First-principles data

[GGA-PBE] IrPt(100) surface (space group C2/m, no. 12), 4.5 Å film: DOS within ~0.2 eV of EF = 1.685 states/eV per atom